reaction 1/2 [RhCl(PF3)2]2(g) + 1/4 [AlH(CH3)2]2(g) → Rh(s) + 1/2 Al(CH3)Cl2(g) + 2 PF3(g) + 1/2 CH4(g) by ωB97M(2) with measured sublimation enthalpies (remark: the same calculation in ωB97M-V missed its lab check) => reaction enthalpy at 298 K -0.18 eV
reaction 2 MoO2Cl2(g) + 8 HCOOH(g) → Mo(s) + MoCl4(g) + 8 CO2(g) + 4 H2(g) + 4 H2O(g) by ωB97M-V with measured sublimation enthalpies (remark: this method missed its lab check) => reaction enthalpy at 298 K -2.44 eV
reaction Ir(cod)Cp(g) + 26 H2O(g) → Ir(s) + 13 CO2(g) + 69/2 H2(g), cod: 1,5-cyclooctadiene by ωB97M(2) with measured sublimation enthalpies (remark: the same calculation in ωB97M-V missed its lab check) => reaction enthalpy at 298 K 10.52 eV
reaction Ru(tmm)(CO)3(g) + 11 H2O(g) → Ru(s) + 7 CO2(g) + 14 H2(g), tmm: trimethylenemethane by CCSD(T) with measured sublimation enthalpies => reaction enthalpy at 298 K 3.52 eV
reaction 3 Ir(C2H4)2Cp(g) + 5 SiH3CH3(g) → Ir3Si5(s) + 3 CpH(g) + 17/2 C2H4(g) + 17/2 H2(g) by ωB97M-V with measured sublimation enthalpies and rev-vdW-DF2's formation energy of the solid (remark: this method missed its lab check) => reaction enthalpy at 298 K -0.83 eV
the reaction Ti(C6H6)2(g) + 1/2 [AlI3]2(g) + 3/2 H2(g) → TiAl(s) + 2 C6H6(g) + 3 HI(g) by ωB97M-V with measured sublimation enthalpies and rev-vdW-DF2's formation energy of the solid (remark: this method missed its lab check) => reaction enthalpy at 298 K 1.69 eV
reaction TaCp(CO)4(g) + 2 SiHCl3(g) + 9/2 H2(g) → TaSi2(s) + 5/2 C2H4(g) + 4 CO(g) + 6 HCl(g) by CCSD(T) with measured sublimation enthalpies and rev-vdW-DF2's formation energy of the solid => reaction enthalpy at 298 K 5.13 eV
reaction 3 Mo(CO)6(g) + 2 SiHCl3(g) → Mo3Si(s) + SiCl4(g) + 18 CO(g) + 2 HCl(g) by ωB97M-V with measured sublimation enthalpies and rev-vdW-DF2's formation energy of the solid (remark: this method missed its lab check) => reaction enthalpy at 298 K 6.74 eV
reaction 6 AlH3(N(CH3)3)(g) + Ru(CO)4(g) → RuAl6(s) + 6 N(CH3)3(g) + 4 CO(g) + 9 H2(g) by ωB97M(2) with measured sublimation enthalpies and rev-vdW-DF2's formation energy of the solid (remark: the same calculation in ωB97M-V missed its lab check) => reaction enthalpy at 298 K -0.30 eV
the reaction Ru(chd)(CO)3(g) + 2 [Al(CH3)2Cl]2(g) → RuAl2(s) + 2 Al(CH3)Cl2(g) + chd(g) + 3 CO(g) + 6 CH3(g), chd: 1,3-cyclohexadiene by ωB97M-V with measured sublimation enthalpies and rev-vdW-DF2's formation energy of the solid (remark: this method missed its lab check) => reaction enthalpy at 298 K 12.90 eV
overall reaction Mo(CO)6(g) + 2 SiH3N(CH3)2(g) = MoSi2(s) + 2 HN(CH3)2(g) + 6 CO(g) + 2 H2(g) by ωB97M(2) with measured sublimation enthalpies and rev-vdW-DF2's formation energy of the solid (remark: the same calculation in ωB97M-V missed its lab check) => reaction enthalpy at 298 K 1.94 eV
the reaction Ti(CH3)2Cp2(g) + 3 Al(CH3)3(g) → Al3Ti(s) + 21/5 CpH(g) + 89/10 H2(g) by CCSD(T) with measured sublimation enthalpies and rev-vdW-DF2's formation energy of the solid => reaction enthalpy at 298 K 5.68 eV
reaction Ni(iPr-dad)2(g) + 2 SiH2I2(g) → NiSi2(s) + 2 CH3C(CH2)NH2(g) + 2 CH2CNH(g) + 3 C2H4(g) + 4 HI(g), iPr-dad: 1,4-diisopropyl-1,4-diazabutadiene by ωB97M(2) with measured sublimation enthalpies and rev-vdW-DF2's formation energy of the solid (remark: the same calculation in ωB97M-V missed its lab check) => reaction enthalpy at 298 K 7.20 eV
reaction [RuF5]2(g) + 11/2 SiH4(g) → Ru2Si3(s) + 5/2 SiF4(g) + 11 H2(g) by ωB97M(2) with measured sublimation enthalpies and rev-vdW-DF2's formation energy of the solid (remark: the same calculation in ωB97M-V missed its lab check) => reaction enthalpy at 298 K -25.91 eV
reaction NiCp(NO)(g) + 4 Al(CH3)3(g) → NiAl3(s) + AlCp(g) + HCN(g) + CO(g) + 5/2 H2(g) + 10 CH3(g) by ωB97M-V with measured sublimation enthalpies and rev-vdW-DF2's formation energy of the solid (remark: this method missed its lab check) => reaction enthalpy at 298 K 15.94 eV
reaction TiI4(g) + 10/3 SiH3CH3(g) → TiSi2(s) + 4/3 SiI3CH3(g) + 4 H2(g) + 2 CH4(g) by ωB97M-V with measured sublimation enthalpies and rev-vdW-DF2's formation energy of the solid (remark: this method missed its lab check) => reaction enthalpy at 298 K -2.10 eV
reaction Nb(CH3O)5(g) + 8 SiH2I2(g) → NbSi2(s) + 5 SiI3OCH3(g) + SiH3I(g) + 13/2 H2(g) by CCSD(T) with measured sublimation enthalpies and rev-vdW-DF2's formation energy of the solid => reaction enthalpy at 298 K -4.51 eV